DFT results

PBEsol run on cubic Au (gold) (Fm-3m, cubic), hop of a single Re impurity into an adjacent Au vacancy, 2.92 Å jump with fractional vector 0, 0.5, 0.5 (remark: not checked against measurements; sensitive to the k-points; not relaxed in its magnetic state; may depend on the cell's size) finished: energy barrier = 1.45 eV
RPBE run on orthorhombic ScSi (scandium monosilicide) (Cmcm, orthorhombic), jump of one matrix scandium atom into an adjacent vacant scandium site, 3.49 Å jump with fractional vector -0.5, -0.22, -0.5 (remark: not checked against measurements) finished: energy barrier = 2.08 eV